Simulation summary

We ran GGA-PBEsol on Fr3K2AgSbP (R3m) and found that its heat of formation is -0.28 eV per atom. We ran HSE on ScTiIr (P-62m) (remark: doubtful: it includes the strain energy of another functional's geometry) and found that its heat of formation is -0.86 eV per atom. We ran MS-B86bl on orthorhombic Nb3SSe (Cmcm, orthorhombic) (remark: doubtful: it includes the strain energy of another functional's geometry) and found that its heat of formation is -0.64 eV per atom. When orthorhombic Nb4S16TaW2Zr (Amm2, orthorhombic) is calculated with r2SCAN+D3(BJ), the heat of formation is -1.21 eV per atom. We ran HSE on TlNiO3 (Pnma) (remark: doubtful: it includes the strain energy of another functional's geometry) and found that its heat of formation is -0.73 eV per atom. We ran GGA-PBEsol on Ca6VO8 (Fm-3m) and found that its heat of formation is -2.93 eV per atom. When SrCaB4C4 (I422) is calculated with DFT-LDA (remark: doubtful: it includes the strain energy of another functional's geometry), the heat of formation is -0.33 eV per atom. We ran N12 on orthorhombic HfNi3Zr (Cmc21, orthorhombic) and found that its heat of formation is -0.40 eV per atom. We ran MACE-MPA-0+D3(BJ) (machine-learned potential) on tetragonal GeHfO4 (I41/amd, tetragonal) and found that its heat of formation is -2.83 eV per atom. We ran BLYP on OsGa2 (Fddd) (remark: doubtful: it includes the strain energy of another functional's geometry) and found that its heat of formation is 0.09 eV per atom. When orthorhombic GeLaPd3 (Imma, orthorhombic) is calculated with r²SCAN, the heat of formation is -0.77 eV per atom. We ran GGA-PBEsol on V4CrMn3 (P4/mmm) and found that its heat of formation is -0.27 eV per atom. When monoclinic ordered Mg0.875Hg0.125S0.25Te0.75 (Pm, monoclinic) is calculated with GGA-PBEsol, the heat of formation is -0.83 eV per atom. When Ti8Si2C3N3 (P-3m1) is calculated with HSE, the heat of formation is -1.28 eV per atom. When trigonal Ge4Rh (P3121, trigonal) is calculated with r2SCAN+rVV10, the heat of formation is -0.15 eV per atom. When Rb4K2AsBi (P3m1) is calculated with SCAN+rVV10, the heat of formation is -0.39 eV per atom. When orthorhombic GePd3 (Pnma, orthorhombic) is calculated with SG4 (remark: doubtful: it includes the strain energy of another functional's geometry), the heat of formation is -0.48 eV per atom. When monoclinic CaO6Sr5 (C2/m, monoclinic) is calculated with HSE, the heat of formation is -2.82 eV per atom. We ran r2SCAN+SOC on hexagonal Rh3SiY2 (P63/mmc, hexagonal) (remark: doubtful: it includes the strain energy of another functional's geometry) and found that its heat of formation is -0.98 eV per atom. We ran GGA-PBEsol on triclinic Al2AsGa3InN3P2 (P1, triclinic) and found that its heat of formation is -0.27 eV per atom. We ran r2SCAN+SOC on cubic In2SeTi6 (Fm-3m, cubic) and found that its heat of formation is -0.41 eV per atom. We ran r2SCAN+rVV10 on cubic ordered ZnTe0.25S0.75 (P-43m, cubic) and found that its heat of formation is -0.84 eV per atom. When tetragonal AlAu2CaGa (I-4m2, tetragonal) is calculated with r2SCAN+SOC (remark: doubtful: it includes the strain energy of another functional's geometry), the heat of formation is -0.66 eV per atom. When Sb2AsTe2 (C2/m) is calculated with r²SCAN (remark: doubtful: it includes the strain energy of another functional's geometry), the heat of formation is -0.05 eV per atom. When hexagonal Al2Ti (P63/mmc, hexagonal) is calculated with r²SCAN, the heat of formation is -0.40 eV per atom. When monoclinic ordered LiBr0.5I0.5 (Cm, monoclinic) is calculated with WC (remark: doubtful: it includes the strain energy of another functional's geometry), the heat of formation is -1.50 eV per atom. We ran r²SCAN on rhombohedral ordered Mg0.4Cd0.6Se0.2Te0.8 (R3m, rhombohedral) and found that its heat of formation is -0.80 eV per atom. We ran r²SCAN on cubic LaO6OsRa2 (Fm-3m, cubic) (remark: not the ground state) and found that its heat of formation is -2.63 eV per atom. We ran DFT-LDA on a nanosheet of monoclinic FO3PSn (P21/c, monoclinic) (1L) (remark: doubtful: it includes the strain energy of another functional's geometry) and found that its heat of formation is -2.33 eV per atom. When tetragonal ordered Mo0.5W0.5IrRh3Ni3 (I-42m, tetragonal) is calculated with MACE-MPA-0 (machine-learned potential), the heat of formation is -0.03 eV per atom. When orthorhombic Co5CuPt6 (Cmmm, orthorhombic) is calculated with r²SCAN, the heat of formation is -0.15 eV per atom. When monoclinic Pb3Se2Te (P2/m, monoclinic) is calculated with r²SCAN, the heat of formation is -0.61 eV per atom.